{"formula": "hydroxylated m-HfO2(-111) termination (per nm²: 2.3 terminal OH, 2.3 μ-OH, 2.3 H2O)", "case": "surface O atom (bonded to 3 Hf, and to Ta of the adsorbate; 1.2 Å below the adsorbate-free surface's top heavy atom) beside the adsorbed product of the step O-H* + Ta(NMe2)5 → O-Ta(NMe2)4* + HNMe2, surface coverage 0.76 nm⁻²", "xc": "HSE06 ΔSCF on r2SCAN+rVV10 geometries", "remark": "its lab check passed, but had no case like this; the product may have lower forms", "O 1s binding energy (referenced to the vacuum level of the adsorbate-free surface, calibrated to one measured line) [eV]": 534.80, "O 1s BE shift from the substrate signal [eV]": 0.08}